Computed values

Within optB88-vdW, the (010) surface of La3Au2Si4 in C2/m (6.4 Å film) (remark: doubtful: it includes the strain energy of another functional's geometry) is found to have a surface formation energy of 1.4 J/m².
The (0 0 1) face of tetragonal PtCu2 in I41/amd (11.1 Å slab) was studied in GGA-PBEsol, where its surface formation energy equals 2.0 J/m².
Within SOGGA, the (10-11) face of rhombohedral Sc4HfAl2 in R-3m (12.3 Å slab) (remark: doubtful: it includes the strain energy of another functional's geometry) is found to have a surface formation energy of 1.6 J/m².
Within r²SCAN, the (1 0 0) face of orthorhombic In3Al2N2P3 in Imm2 (7.5 Å slab) is found to have a surface formation energy of 0.8 J/m².